Calculated properties

Task: estimate the r2SCAN+rVV10 result for the reaction ZrI4* → Zr vacancy + ZrI4(g) at a top Zr atom (originally bonded to 6 F) on amorphous ZrF4 (1.39 nm² cell) (remark: not checked against measurements; one site of one small amorphous model).
Answer: energy to desorb the etch product 1.27 eV

Q: What does RPBE//r2SCAN+rVV10 give for the reaction Zr(dmae)2* + 2 F* → Zr vacancy + ZrF2(dmae)2(g) (dmae = 2-dimethylaminoethoxide) at a top Zr atom (originally bonded to 6 F; already out on the surface, 6.4 Å from its lattice site) on fluorinated monoclinic ZrO2(-111), with 18.0 F per nm² (in a rebuilt form of the surface, 1.33 nm² cell) (remark: not checked against measurements; includes a rearrangement of the surface; the surface has many rebuilt forms, and lower ones may exist; the surface is metastable, as it has a lower form)?
A: The energy to desorb the etch product is -0.09 eV.